Simulation summary

V_O defect in the interface region of SiO₂ on Si(111) (0.6 Å into the amorphous SiO2 from interface 1, at a site bonded to 2 Si) was studied in DFT-HSE06 (remark: one site in one model; shallow levels aren't counted), where its charge state stable for all Fermi levels in the Si band gap equals 0.00 e.